Simulation summary

dissociative electron capture by gaseous Sb(SH)₂ to form the Sb(SH)⁻ anion and neutral SH
functional: ωB97M-V//ωB97X-D3(BJ)
remark: not checked against measurements
thermochemical threshold energy at 0 K: 0.99 eV

pristine Ru(0001), reaction Hf(NMe2)4 → C8H23HfN4* + H* (by C-H scission; Hf(NMe2)4 = tetrakis(dimethylamido)hafnium) at a full inhibitor layer of 1-hexyne (bound by BuCCH → C6H9* + ½ H2; 6.3 per nm²), 1.57 nm² cell, gas at 10 Pa
functional: transition-state theory on rev-vdW-DF2//r²SCAN+rVV10
remark: not checked against measurements; a surface atom is drawn up, over an unknown barrier; from a constrained structure, not a true saddle; with estimated vibrations
Arrhenius activation energy of the reaction from the adsorbed state (250 °C): 6.48 eV
log10 of the rate constant of the reaction from the adsorbed state in s⁻¹ (250 °C): -53.8
log10 of the reaction probability per collision (250 °C): -68.8

clean copper (100) surface, ordered monolayer of the thiol C11H24S (R-SH → RS* + ½ H2, R = undecyl), 3.94 molecules per nm², 1 per cell
functional: rev-vdW-DF2
remark: not checked against measurements
work function of the uncoated surface: 4.82 eV

coincidence interface of B20 CoSi(001) with N-terminated TiN(111), matched at 6:15 surface cells, rotated by 0°, TiN strained by 1.5% and -2.4%
functional: DFT-PBEsol
remark: the same calculation in r2SCAN missed its lab check; an idealized interface; the interface was relaxed in a higher electronic state; its electronic or magnetic state is unsure
work of adhesion: 2.24 J/m²
work of separation (each face keeping its interfacial atoms): 2.24 J/m²

4H-SiC, W interstitial, net spin 1 μB at charge +3 and 0 μB at charge +2
functional: hybrid DFT (HSE06)
remark: such barriers missed their lab check, and real ones can be far lower
classical capture barrier from the configuration-coordinate curves (hole capture at charge +2): 0.04 eV
Marcus capture barrier (hole capture at charge +2): 0.02 eV

free pair of neutral neon and iron atoms, lowest electronic state found, spin-unrestricted
functional: scalar-relativistic r²SCAN
expectation value of S² (0.15 Å apart): 2.01
expectation value of S² (0.2 Å apart): 2.01
expectation value of S² (0.25 Å apart): 2.01
expectation value of S² (0.3 Å apart): 0.00
expectation value of S² (0.35 Å apart): 2.24
expectation value of S² (0.4 Å apart): 2.09

hexagonal TiB₂ [P6/mmm, No. 191], Cu diffusion via vacancies, on Ti's site, paired with a vacancy of Ti
functional: DFT (r2SCAN)
Bader charge of Cu (at the transition state): 0.29 e
magnetic moment of Cu (at the transition state): 0.0 μB
relaxation volume (at the transition state): 4.6 Å³
shortest Cu-B distance (at the transition state): 2.12 Å
shortest Cu-Ti distance (at the transition state): 2.57 Å

cubic Ge [Fd-3m, No. 227], interstitial H at the coherent twin boundary on (111), charge +1, relative to its lowest site in the bulk
functional: r²SCAN (VASP)
remark: not checked against measurements
site energy (7.8 Å from the fault's middle, beside 1 Ge): 0.597 eV
site energy (8.2 Å from the fault's middle, beside 2 Ge): 0.006 eV